Crystal; Symmetry; Case; Functional; Defect formation enthalpy ΔHf [eV]
SrMnSe2O6; No. 14; V_Mn×, Mn-rich chemical potentials; r²SCAN+U; 4.5
tetragonal ZrOS; P4/nmm; neutral O vacancy, O-rich; r²SCAN; 4.8
Ba2Ag2Te3; C2/m; neutral Ag vacancy, Ag-rich; r²SCAN; 0.7
AlSiS; No. 166; V_S×, S-rich chemical potentials; HSE; 4.3
AgZn2O(BO3); P21/c; neutral O vacancy, O-rich; HSE; 2.2
Al4Ga2O9; No. 12; V_O×, O-rich chemical potentials; HSE; 4.2
Mn4Y8Ba5O21; No. 87; V_Mn×, Mn-rich chemical potentials; r²SCAN+U; 1.7
Zn4CdTe5; No. 82; V_Zn×, Zn-rich chemical potentials; r²SCAN; 2.6
Ba3TlN; C2/m; neutral N vacancy, N-rich; r²SCAN; 1.5
chalcopyrite ZnGeSb2; No. 122; V_Zn×, Zn-rich chemical potentials; r²SCAN; 1.1
Zn4Pt2Pr; No. 136; V_Zn×, Zn-rich chemical potentials; r²SCAN; 1.4
Ba3As2O8; No. 166; V_O×, O-rich chemical potentials; r²SCAN; 3.0
CdAg2GeTe2Se2; No. 5; V_Ag×, Ag-rich chemical potentials; r²SCAN+rVV10; 0.3
InYTe3; No. 40; V_Te×, Te-rich chemical potentials; r²SCAN+rVV10; 2.0
SnLa2O5; No. 62; V_O×, O-rich chemical potentials; r²SCAN; 4.0
double perovskite WMgBa2O6; -; V_W×, W-rich chemical potentials; r²SCAN+U; 15.6
InSbSe; P-3m1; neutral In vacancy, In-rich; r²SCAN+rVV10; 1.2
MgZn2Se3; Cc; neutral Zn vacancy, Zn-rich; r²SCAN+rVV10; 4.1
CoMgP4O12; No. 15; V_O×, O-rich chemical potentials; r²SCAN+U; 4.3
Ir2In2O7; No. 227; V_O×, O-rich chemical potentials; r²SCAN; 3.3
VCaSi2O6; No. 15; v_O×, O-rich chemical potentials; r²SCAN+U; 6.0
TiV3O6; R3; neutral O vacancy, O-rich; r²SCAN; 5.9
TaCuRb2S4; No. 70; V_S×, S-rich chemical potentials; r²SCAN; 3.8
Al4PtLa; No. 63; V_Al×, Al-rich chemical potentials; r²SCAN; 1.2
Hf4CuN3; No. 166; V_N×, N-rich chemical potentials; r²SCAN; 3.6
Pt2Ir; No. 164; V_Ir×, Ir-rich chemical potentials; r²SCAN; 0.6
Co14FeGe; No. 123; V_Fe×, Fe-rich chemical potentials; r²SCAN; 1.8
Hf2ScN3; No. 186; V_N×, N-rich chemical potentials; r²SCAN; 4.0
tetragonal chalcocite (Cu2S); -; V_Cu×, Cu-rich chemical potentials; r²SCAN; 0.2
Ruddlesden-Popper IrSr2O4; -; V_O×, O-rich chemical potentials; r²SCAN+rVV10; 3.3
Cd2GeSe4; No. 82; V_Se×, Se-rich chemical potentials; r²SCAN+rVV10; 2.1
Hf3ZnN2; No. 194; V_N×, N-rich chemical potentials; r²SCAN; 3.5